rev-vdW-DF2 predicts that the band of the bend of OH bonded to Si (mixed with the Si-O stretch of OH bonded to Si; the lower in wavenumber of 2 such; one mode per cell) at the reacting site before the step O-H* + HfBr4 → O-HfBr3* + HBr on Q³ α-cristobalite SiO2(101) surface (4.9 SiOH nm⁻²) (1.6 nm² cell) (remark: such values missed their lab check in r2SCAN+rVV10) has a harmonic wavenumber of 911 cm-1. DFT-PBEsol predicts that the band of the Si-H stretch of SiH bonded to three Si (one mode per cell) at the reacting site after the step SiH3Cl(g) → SiH2Cl* + H* (at the two atoms of one dimer (bare Si and bare Si)) on adsorbate-free Si(001)-(2x1) (2.4 nm² cell) (remark: the product may have lower forms) has a harmonic wavenumber of 2092 cm-1.